* Al2 C1 S1 (R3m, no. 160), N_{C} center, (0001) biaxial strain ε∥ = -2% (ordered-cell indexing), 1 of 7 sublattice sites: DFT (r2SCAN) (remark: doubtful) net spin moment of the cell 0.002 μB, largest spin moment on one atom 0.000 μB
* Sc2ZnGeO6 (R3), F substituting for O (4-fold site), 16.7% F: revPBE (remark: doubtful: the moment doesn't fit the electron count, so bands are partly filled on this k-mesh) net spin moment of the cell 0.679 μB, largest spin moment on one atom 0.159 μB
* Hf1 O10 Zr4 (I4/m, no. 87), Nb_{Hf} center, site fraction 1/4: WC net spin moment of the cell 1 μB, largest spin moment on one atom 0.788 μB
* Br1 F1 N2 Ti2, Va_{N}× center (site 2 of 2) in a sheet, calculated in a cell of 24 atoms: DFT (LDA) (remark: doubtful) net spin moment of the cell 0.156 μB, largest spin moment on one atom 0.030 μB
* CdZnSeTe (P3m1), Sb substituting for Te (next to 3 Cd and 1 Zn), 25% Sb: DFT-PBE (remark: doubtful) net spin moment of the cell 0.169 μB, largest spin moment on one atom 0.061 μB
* α-SnS (Pnma), Ga substituting for Sn, 6.25% Ga: DFT (LDA) (remark: doubtful) net spin moment of the cell 0.333 μB, largest spin moment on one atom 0.146 μB
* titanium orthosilicate (P321, no. 150), Ga_{Si} center, site fraction 1/6: DFT-PBEsol (remark: doubtful: the moment doesn't fit the electron count, so bands are partly filled on this k-mesh) net spin moment of the cell 0.837 μB, largest spin moment on one atom 0.101 μB
* Al1 Mg5 Sb6 Sr3 (C2/m, no. 12), pair in the close arrangement: hybrid DFT (HSE06) (remark: doubtful) net spin moment of the cell 0.000 μB
* AlN (F-43m), Se substituting for N, 1 in 27: DFT-PBE (remark: doubtful) net spin moment of the cell 0.407 μB, largest spin moment on one atom 0.002 μB
* Bi1 Nb1 O8 Si2 (I-4m2, no. 119), F_{O} center (2-fold site), site fraction 1/24: DFT-PBE net spin moment of the cell 1 μB, largest spin moment on one atom 0.345 μB
* GeSi2N4 (P21/m), C substituting for N (site 2 of 4), 6.25% C: DFT-PBEsol net spin moment of the cell 1 μB, largest spin moment on one atom 0.531 μB
* Ge1 N8 Si3 Zn4 (P1, no. 1), Va_{Si}× center (site 2 of 3), calculated in a cell of 32 atoms: mBJ net spin moment of the cell 4 μB, largest spin moment on one atom 0.595 μB
* magnesium tin nitride (R3m, no. 160), Mg_{Sn}× center, calculated in a cell of 64 atoms: hybrid DFT (HSE06) net spin moment of the cell 2 μB, largest spin moment on one atom 0.689 μB
* Al4 As2 P1 Sb1 (R3m, no. 160), As_{Al}× center (next to 1 As and 3 Sb), calculated in a cell of 32 atoms: DFT-PBEsol (remark: doubtful) net spin moment of the cell 0.204 μB, largest spin moment on one atom 0.061 μB
* Cd3 S2 Te1 (P3m1, no. 156), Bi_{Te} center, (0001) biaxial strain ε∥ = -3% (ordered-cell indexing), 1 of 4 sublattice sites: DFT (r2SCAN) (remark: doubtful: the moment doesn't fit the electron count, so bands are partly filled on this k-mesh) net spin moment of the cell 0.667 μB, largest spin moment on one atom 0.206 μB
* L11 NiCu, Hᵢ× center, calculated in a cell of 32 atoms: DFT-PBEsol (remark: doubtful: two programs disagree under PBEsol) net spin moment of the cell 0.069 μB
* BST50 (I4mm, no. 107), N_{O} center (site 2 of 2), 16.7% N doping: DFT-PBEsol net spin moment of the cell 1 μB, largest spin moment on one atom 0.577 μB
* Mg4CdSe5 (Cm), neutral Mg vacancy (site 3 of 4), 30-atom cell: r2SCAN+rVV10 net spin moment of the cell 1.998 μB, largest spin moment on one atom 0.278 μB
* Co3 O8 Zn2 (P6₃mc, no. 186), Cu_{Zn} center (4-fold site), site fraction 1/4: DFT-PBEsol net spin moment of the cell 7 μB, largest spin moment on one atom 0.660 μB
* post-perovskite calcium iridate, Va_{O}× center (5-fold site), calculated in a cell of 30 atoms: DFT (LDA) (remark: doubtful) net spin moment of the cell 0.001 μB, largest spin moment on one atom 0.001 μB
* carbon, B_{C} center in a sheet, biaxial strain ε∥ = +2%, B doping level 3.12%: hybrid DFT (HSE06) (remark: doubtful) net spin moment of the cell 0.500 μB, largest spin moment on one atom 0.033 μB
* Mg2 N4 Si1 Sn1 (I-4, no. 82), Va_{Si}× center, calculated in a cell of 32 atoms: PBE+D3(BJ) net spin moment of the cell 4 μB, largest spin moment on one atom 0.931 μB
* Bi2 Fe1 La1 O6 (R3, no. 146), Va_{O}× center (4-fold site), calculated in a cell of 30 atoms: WC net spin moment of the cell 13 μB, largest spin moment on one atom 3.797 μB
* Lu1 S4 V1 (I4₁/amd, no. 141), Mo_{V} center, site fraction 1/6: DFT (r2SCAN) net spin moment of the cell 0.926 μB, largest spin moment on one atom 0.475 μB